tetragonal Ba$_2$TiSnO$_6$ (space group P4/mmm), +1.5% uniaxial strain along [110]
functional: PET-OMat-S (machine-learned potential)
strain-induced change in total energy: 2.265 meV per atom
axial stress under uniaxial loading (tensile positive): 3.444 GPa

wurtzite GaN (space group P63mc), +1.5% uniaxial strain along [11-20], other dimensions held
functional: GFN1-xTB (tight binding)
strain-induced change in total energy: 1.569 meV per atom
axial stress under uniaxial loading (tensile positive): 2.544 GPa

α-LiGaO$_2$ (space group R-3m), +1.2% uniaxial strain along [11-20]
functional: PBEsol
strain-induced change in total energy: 0.988 meV per atom
axial stress under uniaxial loading (tensile positive): 3.275 GPa

rhombohedral Ni$_2$Cu$_3$ (space group R-3m), +3% uniaxial strain along [0001], other dimensions held
functional: EAM (force field)
strain-induced change in total energy: 8.929 meV per atom
axial stress under uniaxial loading (tensile positive): 8.183 GPa